Computed values

When Au4 B1 Ni2 Ti2 [I4/mmm, No. 139] is calculated with LDA, the total magnetic moment per atom is 0.06 μ_B/atom.

When Fe1 Na2 O2 [P-3m1, No. 164] is calculated with PBEsol (remark: not the ground state), the density of states N(E) averaged over approximately EF ± 0.2 eV is 0.461 states/eV per atom, the DOS spin polarization near EF is -79.33 % and the maximum local spin moment is 3.812 μB.

When Al2 As1 P1 [P-4m2, No. 115] (pressurized to 1 GPa) is calculated with MS1, the volume is 21.6 Å³/atom.

We ran HISS on Lu2Ni2Al [Immm] and found that its density of states N(E) averaged over approximately EF ± 0.2 eV is 0.397 states/eV per atom.

When Sb2OSSe [C2/m] is calculated with PBEsol (remark: doubtful: it includes the strain energy of another functional's geometry), the formation enthalpy is -0.57 eV per atom.

We ran HISS on MnCo2Al [Fm-3m] and found that its DOS spin polarization near EF is -1.20 % and its maximum local spin moment is 4.144 μB.

When Ba1 Cu2 In1 S4 [I-42m, No. 121] is calculated with PET-OMAD-S (machine-learned potential), the lowest zone-center optical phonon frequency (negative if imaginary) is 52.70 cm-1.

When Mn [Fm-3m, No. 225] is calculated with LDA, the highest zone-center phonon frequency of the computed cell is 285.7 cm-1, the νH is 0.305, the longitudinal wave velocity of the polycrystalline aggregate is 7.670 km/s, the polycrystalline transverse sound velocity is 4.060 km/s and the θD from elastic constants is 625.4 K. When Mn (A12, I-43m) is measured, the transverse speed of sound is 3280 m/s, or 3.28 km/s. When Mn (I-43m) is measured, the longitudinal speed of sound is 5.56 km/s (298 K). When Mn (cubic, I-43m) is measured, the Debye temperature is 400 K (mean value). When Mn (α, complex cubic, I-43m) is measured, the Poisson's ratio is 0.24.